First-principles data

According to r²SCAN, Al3PtTi2 (space group Cmmm) has an average volume per atom of 15.4 Å³ per atom.